Computed values

When TiVMo6 (P4/mmm) is calculated with DFT-PBEsol, the density of states within about 0.2 eV of the Fermi level is 0.591 states/eV per atom, the shear modulus (Hill average) is 98.21 GPa, the Young's modulus (Hill average) is 260.4 GPa, the elastic constant C11 is 374.2 GPa, the elastic constant C12 is 215.3 GPa and the elastic constant C13 is 158.5 GPa.
When AlMo5 intermetallic (Cmmm, No. 65) is calculated with DFT-HSE06, the lowest optical phonon at the zone centre (negative if imaginary) is 144.1 cm⁻¹.
We ran HSE12+SOC on Zr2PdN (R-3m) (on the lattice of Ti2PdN) and found that its theoretical band gap is 0.00 eV.
When In2Ga4NP4As (P1, No. 1) (-1% biaxial strain in the (100) plane) is calculated with r2SCAN+rVV10, the volume is 20.1 Å³ per atom.
We ran DFT-PBEsol on cobalt aluminum germanide (Co5Al4Ge) (P4/mmm, No. 123) (+0.5% uniaxial strain along [001]) and found that its lowest optical phonon at the zone centre (negative if imaginary) is 90.45 cm⁻¹.
When TaVGe (Fmmm) is calculated with vdW-DF-C09, the density of states within about 0.2 eV of the Fermi level is 0.883 states/eV per atom.
When Al5As3Bi2 (R3m, No. 160) (on the lattice of Al5As3Sb2) is calculated with PBE0, the theoretical smallest direct gap is 1.332 eV.
We ran DFT-HSE06 on ZrSiGe2O8 (Immm) (at 5 GPa) and found that its theoretical band gap is 4.55 eV.